First-principles data

Compound  Symmetry  System  experiment  Method  Work function φ [eV]
hexagonal zirconium monoxide  -  (10-10) surface, O termination above Zr  -  DFT-r2SCAN  3.43
Ti3P-type Ta3Ge  -  (110) surface, Ta termination above Ta and TaGe  -  DFT-r2SCAN  3.74
neodymium cobalt boride (NdCo12B6)  R-3m  (10-11) surface, Nd termination above 2 Co  -  DFT-r2SCAN  3.28
ordered SnTe0.5Se1.5  Pm  (20-1) surface, Se termination above Te  -  r²SCAN+rVV10  5.28
Ca-Y-Au-Ga compound CaYAu2Ga4  Amm2  (100) surface, half a layer of CaAu termination above Ga  -  DFT-r2SCAN  3.19
titanium indium gallium nitride (Ti4InGaN2)  P-6m2  (10-11) surface, N termination above Ga  -  DFT-r2SCAN  4.27
calcium hafnium sulfide (CaHf4S8)  R-3m  (10-11) surface, 2 S termination above CaHf2  -  DFT-r2SCAN  4.31
hexagonal WSi2  P6222  (10-10) surface, ending in half a plane of W over 2 Si  WSi2 (I4/mmm): work function = 4.7 eV (approximate mid-value of reported values)  DFT-r2SCAN  4.29
zirconium lead oxide (Zr6Pb2O)  P4/mnc  (101) surface, O termination above Zr  -  DFT-r2SCAN  3.94
LaY5S6  C2/m  (001) surface, ending in half a plane of LaY2 over 3 S  -  DFT-r2SCAN  3.00
yttrium nickel gallium germanide (YNiGaGe2)  Cmmm  (001) surface, YGe termination above NiGaGe  -  DFT-r2SCAN  3.75
Sc-Ni-Pt-Zn compound Sc4NiPt2Zn  R-3m  (0001) surface, Zn termination above Sc  -  DFT-r2SCAN  4.00
B1 N2 Zr4  Cmcm  (001) surface, half a layer of ZrB termination above Zr  -  DFT-r2SCAN  3.52
Np-Cu-Al compound NpCu4Al8  I4/mmm  (110) surface, 2 Al termination above 2 Al and NpCu2  -  DFT-r2SCAN  4.32
titanium ruthenium oxide (TiRu3O8)  Immm  (011) surface, O termination above O and 2 Ru  -  DFT-r2SCAN  5.87
η-Ti4Ni2O  -  (110) surface, 2 Ti termination above TiO  -  DFT-r2SCAN  3.53
copper chromite  I41/amd  (101) surface, Cu termination above 2 O  -  DFT-r2SCAN  5.92
HoPdIn  P-62m  (10-10) surface, ending in HoPdIn over In  -  DFT-r2SCAN  3.84
Ca-Pt-Ga compound CaPt3Ga2  P6/mmm  (0001) surface, CaGa2 termination above 3 Pt  -  DFT-r2SCAN  4.24
Ni3N  P6322  (10-10) surface, ending in Ni2N over 2 Ni  -  DFT-r2SCAN  4.88
Zr5Pt3  P63/mcm  (0001) surface, ending in Zr3Pt3 over 2 Zr  -  DFT-r2SCAN  4.25
La-Ni-Zn compound LaNiZn  P-62m  (10-10) surface, half a layer of Zn termination above Ni  -  DFT-r2SCAN  3.42
Zr-Bi compound ZrBi  Cmcm  (021) surface, Bi termination above Zr and Zr  -  DFT-r2SCAN  3.99
RhBi3  Pnma  (100) surface, ending in Bi over RhBi  -  r²SCAN+rVV10  4.07